Calculated properties

Fluorine in an interstitial position ($\mathrm{F_{i}}$) in B-type Dy$_{2}$O$_{3}$ was studied in the study of a defect (r²SCAN, against HSE06's band edges), where its formation energy of the defect with the Fermi level at mid-gap, under growth conditions that favour it equals 0.37 eV and its interstitial formation energy at mid-gap (elemental reference) equals -3.24 eV. Interstitial Te in In2Te5(I) in Cc was studied in the study of a defect (r²SCAN+rVV10, against HSE06's band edges), where its formation energy of the defect with the Fermi level at mid-gap, under growth conditions that favour it equals 1.18 eV and its interstitial formation energy at mid-gap (elemental reference) equals 1.18 eV. Nickel incorporated on the indium sublattice (NiIn) in orthorhombic InS in No. 58 was studied in the study of a defect (r²SCAN, against HSE06's band edges), where its formation energy of the defect with the Fermi level at mid-gap, under growth conditions that favour it equals 1.72 eV. Within the study of a defect (r²SCAN+rVV10, against HSE06's band edges), nitrogen in an interstitial position ($\mathrm{N_{i}}$) in cristobalite-like GeSe$_{2}$ in No. 122 is found to have a formation energy of the defect with the Fermi level at mid-gap, under growth conditions that favour it of 3.18 eV and an interstitial formation energy at mid-gap (elemental reference) of 2.15 eV. Within the study of a defect (r²SCAN+rVV10, against HSE06's band edges), Tl on Zn's site in CdZn4Te5 in P3m1 is found to have a formation energy of the defect with the Fermi level at mid-gap, under growth conditions that favour it of 0.85 eV. Within the study of a defect (r²SCAN, against HSE06's band edges), zinc in an interstitial position ($\mathrm{Zn_{i}}$) in tetragonal CuHg$_{2}$BSe$_{4}$ in No. 82 is found to have a formation energy of the defect with the Fermi level at mid-gap, under growth conditions that favour it of 1.60 eV and an interstitial formation energy at mid-gap (elemental reference) of 0.21 eV. Within the study of a defect (r²SCAN, against HSE06's band edges, with one trapped carrier's self-interaction removed), interstitial Al in HfTiO4 in P21212 is found to have a formation energy of the defect with the Fermi level at mid-gap, under growth conditions that favour it of -3.88 eV and an interstitial formation energy at mid-gap (elemental reference) of -6.15 eV. Within the study of a defect (r²SCAN, against HSE06's band edges), oxygen in an interstitial position ($\mathrm{O_{i}}$) in monoclinic Be$_{2}$Sn$_{2}$AsP$_{3}$ in No. 5 is found to have a formation energy of the defect with the Fermi level at mid-gap, under growth conditions that favour it of 2.96 eV and an interstitial formation energy at mid-gap (elemental reference) of -2.30 eV. Titanium incorporated on the strontium sublattice (TiSr) in tetragonal Sr$_{4}$Bi$_{2}$O in No. 107 was studied in the study of a defect (r²SCAN+rVV10, against HSE06's band edges), where its formation energy of the defect with the Fermi level at mid-gap, under growth conditions that favour it equals 0.79 eV and its defect formation energy at mid-gap on the lowest-energy site under the most favorable growth conditions equals 0.79 eV. Within the study of a defect (r²SCAN, against HSE06's band edges, with one trapped carrier's self-interaction removed), a magnesium-on-gallium antisite defect (MgGa) in orthorhombic MgGa$_{2}$GeN$_{4}$ in No. 31 is found to have a formation energy of the defect with the Fermi level at mid-gap, under growth conditions that favour it of 0.78 eV. Lithium in an interstitial position ($\mathrm{Li_{i}}$) in orthorhombic SnGeO$_{4}$ in No. 65 was studied in the study of a defect (r²SCAN, against HSE06's band edges), where its formation energy of the defect with the Fermi level at mid-gap, under growth conditions that favour it equals -0.19 eV and its interstitial formation energy at mid-gap (elemental reference) equals -2.49 eV. Within the study of a defect (r²SCAN, against HSE06's band edges), nickel incorporated on the gallium sublattice (NiGa) in orthorhombic Ca$_{2}$Ga$_{2}$O$_{5}$ in No. 46 is found to have a formation energy of the defect with the Fermi level at mid-gap, under growth conditions that favour it of 0.03 eV and a defect formation energy at mid-gap on the lowest-energy site under the most favorable growth conditions of 0.03 eV. Within the study of a defect (r²SCAN+rVV10, against HSE06's band edges), oxygen in an interstitial position ($\mathrm{O_{i}}$) in β-GaS is found to have a formation energy of the defect with the Fermi level at mid-gap, under growth conditions that favour it of 0.61 eV and an interstitial formation energy at mid-gap (elemental reference) of -2.59 eV. Strontium incorporated on the lanthanum sublattice (SrLa) in tetragonal Ca$_{2}$LaAgF$_{8}$ in No. 139 was studied in the study of a defect (r²SCAN, against HSE06's band edges, with one trapped carrier's self-interaction removed), where its formation energy of the defect with the Fermi level at mid-gap, under growth conditions that favour it equals -1.49 eV. Ge on P's site in InAlP2 in P-4m2 was studied in the study of a defect (r²SCAN, against HSE06's band edges), where its formation energy of the defect with the Fermi level at mid-gap, under growth conditions that favour it equals 0.97 eV. Interstitial P in InAlN2 in Pna21 was studied in the study of a defect (r²SCAN, against HSE06's band edges), where its formation energy of the defect with the Fermi level at mid-gap, under growth conditions that favour it equals 4.76 eV and its interstitial formation energy at mid-gap (elemental reference) equals 3.45 eV.